Computed values

We ran SevenNet-l3i5+D3(BJ) (machine-learned potential) on InGa2AsSb2 [No. 119] (+1% uniaxial strain along [100], other dimensions held) and found that its elastic strain energy is 0.639 meV atom⁻¹ and its stress along the uniaxial loading direction (positive for tension) is 0.710 GPa.
When Cd4HgSe5 [No. 119] (+2% biaxial strain in the (100) plane) is calculated with DFT-r2SCAN, the V/N is 29.7 Å3/atom.
When Ca2TiZrO6 [No. 123] is calculated with SevenNet-0 (machine-learned potential) (remark: without LO-TO splitting), the highest phonon wavenumber at q = 0 (without LO–TO splitting) is 849 1/cm.
We ran DFT-PBE on In6Al2N7As [No. 8] (+3.38% shear strain between [001] and [010]) and found that its mean nearest-neighbour distance is 2.097 Å, its smallest first-neighbour distance of arsenic is 2.500 Å and its maximum distance from As to its first-shell neighbors is 2.569 Å.
When ZrWMo [No. 74] (+1% biaxial strain in the (001) plane) is calculated with vdW-DF-C09, the mean density of states in a window of roughly ±0.2 eV centred on EF is 0.510 states/eV per atom, the elastic strain energy is 3.129 meV atom⁻¹ and the ⟨σ∥⟩ (tension positive) is 2.659 GPa.
When NbMn2 [No. 194] (-1% uniaxial strain along [11-20]) is calculated with DFT-PBE, the V/N is 13.1 Å3/atom.
When forsterite (Mg2SiO4) [No. 62] (-0.75% uniaxial strain along [100]) is calculated with HSE06@PBE, the calculated minimum direct band gap is 6.736 eV. Experiment gives unstrained Mg2SiO4 (forsterite, Pnma) a band gap of 8.7 eV (300 K, normal-incidence specular reflectance).
When Zr4Ti2NbN7 [No. 166] (+0.5% biaxial strain in the (0001) plane) is calculated with DFT-PBE, the (0001) out-of-plane strain is -0.454 %.
When cubic SrSnO3 is calculated with DFT-r2SCAN, the ΔEf is -2.52 eV per atom.
We ran PBE+D3(BJ) on Se [No. 152] (+1% biaxial strain in the (0001) plane) and found that its elastic strain energy is 0.344 meV atom⁻¹ and its ⟨σ∥⟩ (tension positive) is 0.286 GPa.
When MgH4ZnO4 [No. 10] (+2.4% biaxial strain in the (100) plane, other dimensions held) is calculated with HSE06@PBE, the calculated E_gap is 4.84 eV.
When ε-FeSi [P213] is calculated with DFT-PBE, the V/N is 11.0 Å3/atom.
We ran WC on Ta3TiC4 [No. 65] (remark: doubtful: it includes the strain energy of another functional's geometry) and found that its ΔEf is -0.79 eV per atom.
When Ga3As2Sb [I-4m2] is calculated with PET-MAD-S 1.6 (machine-learned potential), the single-crystal elastic constant C44 is 48.09 GPa, the Hill-averaged Poisson ratio is 0.236, the empirical-model Hv is 5.631 GPa, the polycrystalline longitudinal sound velocity is 4.482 km/s, the aggregate shear-wave velocity VS is 2.635 km/s and the elastic-constant Debye temperature TD is 298.3 K.
We ran PET-MAD-S 1.6 (machine-learned potential) on MoCrNi2 [P4/mmm] (-2.4% biaxial strain in the (001) plane) and found that its elastic strain energy is 19.26 meV atom⁻¹ and its ⟨σ∥⟩ (tension positive) is -10.85 GPa.
We ran r2SCAN+rVV10 on TaWCN [No. 160] and found that its mean density of states in a window of roughly ±0.2 eV centred on EF is 0.297 states/eV per atom and its average Fermi velocity is 7.082 10⁵ m/s.